Computed values

Crystal, Space group, Functional, Result
Sn₅SbTe₄, I4/mmm, r2SCAN+rVV10, a-axis plasma frequency 3.31 eV; b-axis plasma frequency 3.31 eV; c-axis plasma energy ħω_p 2.46 eV; maximum plasma frequency over all directions 3.31 eV
Cu₂CoSiO₅, C2/m, r2SCANh, enthalpy of formation -1.68 eV atom⁻¹
BaCuScS3, Cmcm, r2SCAN+rVV10, enthalpy of formation -1.92 eV atom⁻¹
(111)-oriented Nb₆Co₁₆Si₇ G phase surface, -, DFT-r2SCAN, surface energy per unit area 2.68 J/m2